First-principles data

## NiCu8 (space group I4/mmm)
PET-OMat-S (machine-learned potential) results
lowest optical phonon at the zone centre (negative if imaginary): 146.9 cm⁻¹

## MgScRuCu (space group F-43m)
HSE06 results
lowest optical phonon at the zone centre (negative if imaginary): 131.3 cm⁻¹

## Mg2OS (space group Cm)
r²SCAN results
lowest optical phonon at the zone centre (negative if imaginary): 93.32 cm⁻¹

## LaScGa2 (space group P4/mmm)
PET-MAD-S 1.6 (machine-learned potential) results
lowest optical phonon at the zone centre (negative if imaginary): 74.05 cm⁻¹

## stannite Cu2CdSiTe4 (space group I-42m), +3% biaxial strain in the (110) plane
r²SCAN results
lowest optical phonon at the zone centre (negative if imaginary): 46.03 cm⁻¹

## SrBeSbH (space group P3m1), +3% uniaxial strain along [0001]
HSE06 results
lowest optical phonon at the zone centre (negative if imaginary): 115.2 cm⁻¹

## cubic ZnO2, +1% biaxial strain in the (110) plane
PBEsol results
lowest optical phonon at the zone centre (negative if imaginary): 124.8 cm⁻¹
mean electronic relative permittivity: 4.248
long-wavelength refractive index (mean over directions): 2.061

## B2S3 (space group Cmc21), -0.5% uniaxial strain along [100]
r²SCAN+D3(BJ) results
lowest optical phonon at the zone centre (negative if imaginary): 164.4 cm⁻¹
mean electronic relative permittivity: 6.799
long-wavelength refractive index (mean over directions): 2.608

## Ba2STe (space group P4/mmm)
SG4 results
lowest optical phonon at the zone centre (negative if imaginary): 41.70 cm⁻¹

## NiZnAl (space group Pmmm)
HSE06 results
lowest optical phonon at the zone centre (negative if imaginary): 124.8 cm⁻¹

## Pb2HfGeN4 (space group Cm)
SevenNet-0 (machine-learned potential) results
lowest optical phonon at the zone centre (negative if imaginary): 37.63 cm⁻¹

## WP2 (space group C2/m), +1.5% biaxial strain in the (100) plane
PET-OMat-S (machine-learned potential) results
lowest optical phonon at the zone centre (negative if imaginary): 133.7 cm⁻¹